Computed values

## reaction Rh(CH2CHCHCH2)(Cp)* → Rh(CH2CHCHCH)(Cp)* + H* on Rh(111) precovered with 1.9 (Cp) per nm², 1.57 nm² cell
harmonic transition-state theory on optB88-vdW//rev-vdW-DF2 results
remark: the same calculation in rev-vdW-DF2 missed its lab check on clean surfaces' barriers; may be too fast, as any rise to the separated fragments isn't counted
log10 of the reaction probability per collision from the gas (300 °C, if the layer doesn't block it): 0.0

## cleavage of SiH3N(CH3)2* into SiH2N(CH3)2* + H* on a CoSi2(111) slab terminated by Si and pre-covered by 3.4 acac per nm², 1.49 nm² cell, acac: acetylacetonate
harmonic transition-state theory on optB88-vdW//rev-vdW-DF2 results
remark: the same calculation in rev-vdW-DF2 missed its lab check on clean surfaces' barriers; the layer has a lower arrangement that the search missed; the surface itself rearranges; counts from the reactant's rearranged layer; the top may be too high, as its layer is in a higher form than the reactant's; may be too fast, as any rise to the separated fragments isn't counted
log10 of the reaction probability per collision from the gas (300 °C, if the layer doesn't block it): -12.7